Simulation summary

Compound, Symmetry, Functional, Result
monoclinic indium selenide (In2Se5), "Cc, monoclinic", HSE06 hybrid DFT, calculated layer band gap 2.43 eV
triclinic barium zinc tin fluoride (BaZnSn2F8), "P-1, triclinic", HSE06 hybrid DFT, calculated layer band gap 5.67 eV
rhombohedral SnP2S6, "R3, rhombohedral", HSE06 hybrid DFT, calculated layer band gap 2.34 eV
orthorhombic ZrGeTe4, "Cmc21, orthorhombic", r²SCAN+rVV10, calculated layer band gap 0.96 eV; calculated layer band gap with spin-orbit coupling 0.82 eV
trigonal nickel tin fluoride (NiSn2F6), "P-3, trigonal", HSE06 hybrid DFT, calculated layer band gap 4.94 eV
Y(SeH)Se, Pmn21, HSE06 hybrid DFT, calculated layer band gap 2.60 eV
monoclinic rhodium vanadium telluride (RhVTe4), "Cm, monoclinic", r²SCAN+rVV10, calculated layer band gap 0.00 eV
trigonal BaPb2B2O6, "P-3, trigonal", HSE06 hybrid DFT, calculated layer band gap 4.91 eV
triclinic C4H6FKN2O6S, "P-1, triclinic", HSE06 hybrid DFT, calculated layer band gap 5.85 eV
triclinic C12H10Cd2N16, "P-1, triclinic", HSE06 hybrid DFT, calculated layer band gap 2.37 eV
Co(C2H8N2)(C2O4), P-1, HSE06 hybrid DFT, calculated layer band gap 4.23 eV
monoclinic C10H14CuIS2, "C2/m, monoclinic", HSE06 hybrid DFT, calculated layer band gap 3.24 eV
monoclinic cesium mercury chloride (CsHg5Cl11), "C2/m, monoclinic", HSE06 hybrid DFT, calculated layer band gap 4.49 eV
tetragonal PbAtF, "P4/nmm, tetragonal", HSE06 hybrid DFT, calculated layer band gap 2.48 eV
VOF3, Cmc21, HSE06 hybrid DFT, calculated layer band gap 4.70 eV
monoclinic PaIBr, "C2/m, monoclinic", r²SCAN+rVV10, calculated layer band gap 0.32 eV; calculated layer least direct gap 0.35 eV; calculated layer band gap with spin-orbit coupling 0.24 eV
orthorhombic bismuth oxide (Bi2O3), "Pbcn, orthorhombic", HSE06 hybrid DFT, calculated layer band gap 3.98 eV
monoclinic zirconium niobium telluride (ZrNbTe4), "P2/m, monoclinic", r²SCAN+rVV10, calculated layer band gap 0.00 eV
monoclinic chromium telluride (CrTe3), "P21/c, monoclinic", HSE06 hybrid DFT, calculated layer band gap 1.24 eV
tetragonal BiLaOTe2, "P4/nmm, tetragonal", HSE06 hybrid DFT, calculated layer band gap 0.96 eV
monoclinic C10H8Cl2N2OPb, "C2, monoclinic", HSE06 hybrid DFT, calculated layer band gap 2.59 eV
orthorhombic gold indium telluride (AuInTe2), "Pccm, orthorhombic", HSE06 hybrid DFT, calculated layer band gap 2.38 eV
monoclinic Mg3Te2O6Cl2, "C2/m, monoclinic", HSE06 hybrid DFT, calculated layer band gap 5.47 eV
monoclinic platinum titanium sulfide (PtTiS4), "P2/m, monoclinic", r²SCAN+rVV10, calculated layer band gap 0.76 eV; calculated layer least direct gap 0.84 eV; calculated layer band gap with spin-orbit coupling 0.77 eV